Computed values

DFT (r2SCAN) gives a neutral Ga vacancy (site 2 of 2) in InGa3As4 in Amm2 (32-atom cell) a mean outward relaxation of the nearest neighbours around the defect of -0.149 Å and a maximum host-atom displacement Δr_max of 0.222 Å.

DFT (r2SCAN) gives a neutral Al-on-Sb antisite in InAlSb2 in P-4m2 (32-atom cell) a mean outward relaxation of the nearest neighbours around the defect of -0.117 Å and a maximum host-atom displacement Δr_max of 0.252 Å.